Simulation summary

Sb4 Se3 (space group Pnma), at 0.5 GPa
functional: N12-SX
theoretical smallest direct gap: 1.781 eV

kesterite Cu2ZnSnSe4 (space group I-4), -1% biaxial strain in the (001) plane
functional: r²SCAN
remark: doubtful: the gap is so narrow that the bands may be crossed or inverted
theoretical smallest direct gap: 0.104 eV
experiment: unstrained Cu2ZnSnSe4 (kesterite, I-4): band gap 1.0 eV (approximate value)

Cd1 Mg2 Te4 Zn1 (space group P4̄m2), +2% biaxial strain in the (110) plane
functional: N12-SX
theoretical smallest direct gap: 2.304 eV

S2 Zr1 (space group R3̄m)
functional: HSE06
theoretical smallest direct gap: 2.470 eV

F1 Sc1 Se1 (space group C2/m)
functional: SG4
theoretical smallest direct gap: 1.585 eV

F2 H1 Na3 (space group P3̄m1)
functional: TPSSh
theoretical smallest direct gap: 6.431 eV

Br4 Cl2 Rb2 Zr1 (space group C2/m)
functional: SCAN
theoretical smallest direct gap: 3.276 eV

Li1 Sc1 Se1 Te1 (space group R3m)
functional: HSE06
theoretical smallest direct gap: 2.200 eV